{"compound": "monoclinic Cu4Zn2SiGeS8", "space_group": "C2", "system": "uniaxial strain ∥ [010]: +1%", "method": "HSE06", "longest S–neighbour distance in the first coordination sphere [Å]": 2.374}
{"compound": "Ag2CdSnTeS2Se", "space_group": "Cm", "system": "+1.2% uniaxial strain along [010]", "method": "HSE06", "longest S–neighbour distance in the first coordination sphere [Å]": 2.619, "average transverse strain [%]": -0.392}
{"compound": "triclinic C3S8", "space_group": "P-1", "system": "at 2 GPa", "method": "r2SCAN+D3(BJ)", "longest S–neighbour distance in the first coordination sphere [Å]": 2.067, "relative volume variation [%]": -10.23}
{"compound": "orthorhombic CS2", "space_group": "Pnma", "system": "at 0.5 GPa", "method": "HSE06+D3", "longest S–neighbour distance in the first coordination sphere [Å]": 1.541, "relative volume variation [%]": -9.827}
{"compound": "monoclinic Sc4ZrS", "space_group": "C2/c", "system": "at 0.5 GPa", "method": "r2SCAN", "longest S–neighbour distance in the first coordination sphere [Å]": 2.541, "relative volume variation [%]": -0.717}
{"compound": "orthorhombic C2N2S3", "space_group": "Pnma", "method": "HSE06+D3", "longest S–neighbour distance in the first coordination sphere [Å]": 2.049}
{"compound": "monoclinic Ti2ZrMoS8", "space_group": "P2/m", "system": "uniaxial strain ∥ [100]: -0.75%", "method": "rVV10", "longest S–neighbour distance in the first coordination sphere [Å]": 2.541, "average transverse strain [%]": 0.136}
{"compound": "monoclinic Cd5BeS3Te3", "space_group": "Cm", "system": "biaxially strained by -2.4% in the (001) plane", "method": "r2SCAN", "longest S–neighbour distance in the first coordination sphere [Å]": 2.570, "relative change in the (001) interplanar spacing [%]": 2.778}
{"compound": "monoclinic Al8C2S7O", "space_group": "Cm", "system": "biaxially strained by -1.5% in the (010) plane", "method": "HSE06", "longest S–neighbour distance in the first coordination sphere [Å]": 2.402, "relative change in the (010) interplanar spacing [%]": 0.765}
{"compound": "AgHgSI", "space_group": "Pmma", "system": "+2.4% biaxial strain in the (001) plane", "method": "r2SCAN", "longest S–neighbour distance in the first coordination sphere [Å]": 2.567, "relative change in the (001) interplanar spacing [%]": -3.440}
{"compound": "monoclinic Sn4Ge2S3Te3", "space_group": "P2/m", "system": "at 6 GPa", "method": "r2SCAN", "longest S–neighbour distance in the first coordination sphere [Å]": 3.062, "relative volume variation [%]": -10.17}
{"compound": "K2MnS2", "space_group": "Ibam", "system": "-1.5% uniaxial strain along [100]", "method": "r2SCAN", "longest S–neighbour distance in the first coordination sphere [Å]": 2.438, "average transverse strain [%]": 0.512}
{"compound": "orthorhombic Sc4S3", "space_group": "Cmmm", "system": "biaxially strained by -3% in the (001) plane", "method": "r2SCAN", "longest S–neighbour distance in the first coordination sphere [Å]": 2.560, "relative change in the (001) interplanar spacing [%]": 2.336}
{"compound": "monoclinic C10H4Bi2S2", "space_group": "P21/c", "system": "biaxially strained by +2% in the (001) plane", "method": "r2SCAN+D3(BJ)", "longest S–neighbour distance in the first coordination sphere [Å]": 1.745, "relative change in the (001) interplanar spacing [%]": -1.084}
{"compound": "PS3F", "space_group": "Pc", "system": "+2.4% biaxial strain in the (100) plane", "method": "HSE06+D3", "longest S–neighbour distance in the first coordination sphere [Å]": 2.116}
{"compound": "monoclinic C6H4Br2O2S", "space_group": "Pc", "system": "biaxially strained by -1% in the (001) plane", "method": "r2SCAN+D3(BJ)", "longest S–neighbour distance in the first coordination sphere [Å]": 1.725, "relative change in the (001) interplanar spacing [%]": 0.473}
{"compound": "monoclinic PtVMoS6", "space_group": "Cm", "system": "at 1 GPa", "method": "r2SCAN+rVV10", "longest S–neighbour distance in the first coordination sphere [Å]": 2.509, "relative volume variation [%]": -2.077}
{"compound": "monoclinic TaW3S5Se3", "space_group": "Cm", "system": "biaxially strained by +2% in the (100) plane", "method": "r2SCAN+D3(BJ)", "longest S–neighbour distance in the first coordination sphere [Å]": 2.472, "relative change in the (100) interplanar spacing [%]": -0.625}
{"compound": "monoclinic PdNb2S6", "space_group": "C2/m", "system": "at 1 GPa", "method": "r2SCAN+D3(BJ)", "longest S–neighbour distance in the first coordination sphere [Å]": 2.602, "relative volume variation [%]": -2.372}
{"compound": "Cu4ZnCdSi2S4Se4", "space_group": "P1", "method": "r2SCAN", "longest S–neighbour distance in the first coordination sphere [Å]": 2.542}
{"compound": "monoclinic W2ReS4Se2", "space_group": "Cm", "system": "at 4 GPa", "method": "r2SCAN+D3(BJ)", "longest S–neighbour distance in the first coordination sphere [Å]": 2.402, "relative volume variation [%]": -6.623}
{"compound": "monoclinic C4H9PO4S", "space_group": "Pc", "system": "uniaxial strain ∥ [001]: +2%", "method": "r2SCAN+D3(BJ)", "longest S–neighbour distance in the first coordination sphere [Å]": 1.803, "average transverse strain [%]": -0.678}
{"compound": "triclinic C10H6S2", "space_group": "P-1", "system": "at 0.5 GPa", "method": "HSE06+D3", "longest S–neighbour distance in the first coordination sphere [Å]": 1.727, "relative volume variation [%]": -4.307}
{"compound": "monoclinic Cs2SiS3", "space_group": "C2/m", "system": "uniaxial strain ∥ [100]: +2%", "method": "HSE06", "longest S–neighbour distance in the first coordination sphere [Å]": 2.197, "average transverse strain [%]": -0.416}
{"compound": "Cd4Cu2S5O", "space_group": "C2/m", "system": "at 5 GPa", "method": "PBEsol", "longest S–neighbour distance in the first coordination sphere [Å]": 2.256, "relative volume variation [%]": -5.672}
{"compound": "orthorhombic MgZnS2", "space_group": "Pmc21", "system": "uniaxial strain ∥ [010]: -3.6%", "method": "HSE06", "longest S–neighbour distance in the first coordination sphere [Å]": 2.445, "average transverse strain [%]": 1.206}
{"compound": "orthorhombic CsNpCuS3", "space_group": "Cmcm", "system": "uniaxial strain ∥ [010]: +1%", "method": "PBEsol", "longest S–neighbour distance in the first coordination sphere [Å]": 2.642, "average transverse strain [%]": -0.153}
{"compound": "Pb6STe5", "space_group": "C2/m", "system": "-2% biaxial strain in the (010) plane", "method": "r2SCAN", "longest S–neighbour distance in the first coordination sphere [Å]": 3.070, "relative change in the (010) interplanar spacing [%]": 1.426}
{"compound": "triclinic TiSOCl6", "space_group": "P-1", "system": "biaxially strained by -2% in the (001) plane", "method": "r2SCAN+D3(BJ)", "longest S–neighbour distance in the first coordination sphere [Å]": 1.460, "relative change in the (001) interplanar spacing [%]": 1.699}
{"compound": "monoclinic AgCNS", "system": "uniaxial strain ∥ [100]: -1.5%", "method": "r2SCAN", "longest S–neighbour distance in the first coordination sphere [Å]": 1.638, "average transverse strain [%]": 0.667}
{"compound": "orthorhombic Bi2O2S", "space_group": "Pnnm", "system": "at 4.5 GPa", "method": "HSE06", "longest S–neighbour distance in the first coordination sphere [Å]": 3.776, "relative volume variation [%]": -6.141}
{"compound": "orthorhombic Ca2BiInS5", "space_group": "Cmc21", "system": "at 6 GPa", "method": "HSE06", "longest S–neighbour distance in the first coordination sphere [Å]": 3.258, "relative volume variation [%]": -9.434}